Calculated properties

According to harmonic transition-state theory on r2SCAN+rVV10//rev-vdW-DF2, the reaction CHCHCHCHCCHCH* → CHCHCCHCH* + C2H2* on Rh(100) (remark: the same calculation in rev-vdW-DF2 missed its lab check on barriers) has a log10(k_1/s⁻¹), forward step, T = 200 °C of 4.4, a log10(k_1/s⁻¹), forward step, T = 300 °C of 6.0, a log10(k_1/s⁻¹), forward step, T = 400 °C of 7.2 and a log10 of the reverse reaction rate per site in s⁻¹ at unit coverages and 300 °C of 0.2. According to harmonic transition-state theory on r2SCAN+rVV10//rev-vdW-DF2, the reaction Ru(C2H5)Cp(CO)2* → Ru(C2H5)(CO)2* + (Cp)* on Ru(10-15) precovered with 1.8 (Cp) per nm² (in-plane cell area 1.69 nm²) (remark: the same calculation in rev-vdW-DF2 missed its lab check on clean surfaces' barriers; the barrier may be far too high, as the path may not begin at the reactant's lowest pose; DFT didn't follow the whole path; may be too fast, as any rise to the separated fragments isn't counted) has a log10(k_1/s⁻¹), forward step, T = 200 °C of -0.2, a log10(k_1/s⁻¹), forward step, T = 300 °C of 1.8, a log10(k_1/s⁻¹), forward step, T = 400 °C of 3.2 and a common logarithm of the reaction probability per surface collision from the gas phase at 300 °C, layer blocking not included of 0.0. According to harmonic transition-state theory on rev-vdW-DF2, the transfer of one hydrogen atom from CH3CH2OH* to the surface, leaving CH3CHOH*, on Ir(111) initially covered with 1.9 EtCp groups/nm² (in-plane cell area 1.61 nm²) (remark: this method missed its lab check on clean surfaces' barriers) has a log10(k_1/s⁻¹), forward step, T = 200 °C of 6.3, a log10(k_1/s⁻¹), forward step, T = 300 °C of 7.3, a log10(k_1/s⁻¹), forward step, T = 400 °C of 8.1 and a log10 of the reverse reaction rate per site in s⁻¹ at unit coverages and 300 °C of 7.8. At the harmonic transition-state theory on optB88-vdW//rev-vdW-DF2 level, the reaction MoCp(CO)2(NO)* → Mo(CO)2(NO)* + (Cp)* on Mo(110) precovered with 11.4 O per nm² (in-plane cell area 1.75 nm²) (remark: the same calculation in rev-vdW-DF2 missed its lab check on clean surfaces' barriers; the layer rearranges into a higher form than its reference, and a lower one may exist; the layer has a lower arrangement that the search missed; may be too fast, as any rise to the separated fragments isn't counted) shows a log10(k_1/s⁻¹), forward step, T = 200 °C of -21.0, a log10(k_1/s⁻¹), forward step, T = 300 °C of -15.0 and a log10(k_1/s⁻¹), forward step, T = 400 °C of -10.8.